First-principles data

PBEsol ΔSCF on r²SCAN+rVV10 geometries predicts that a Ta atom (bonded to 5 Cl, and to N and 2 Ta of the surface) of intact adsorbed TaCl5 on bare cubic TaN(100), distorted (coverage 0.65 per nm²) (remark: its lab check passed, but had no case like this; the thin slab distorts; the surface is metastable, as it has a lower form; the slab is probably too thin, so it may be 0.4 eV off; less sure for a transition metal in a compound) has a XPS chemical shift of Ta 4f7/2 from the substrate component of -0.31 eV.